Simulation summary

Ti3Mg2O8 (space group Pmn2_1); r²SCANh; average volume per atom 11 Å³/atom
Mg5SiSb(113) surface (space group P4/mmm); r²SCAN; work function φ 3.5 eV
LiNbO3-type InFeO3; r²SCAN+U; K_0 186 GPa
PdBr2 (space group P2_1/c); r²SCAN; ρ_calc 5.27 g/cm^3; E_hull (compound itself excluded from the hull) -71 meV atom⁻¹; cohesion energy 2.68 eV atom⁻¹ [experiment: density 5.173 g/cm³ (monoclinic, 289 K), cohesive energy 2.47 eV per atom (heats of formation)]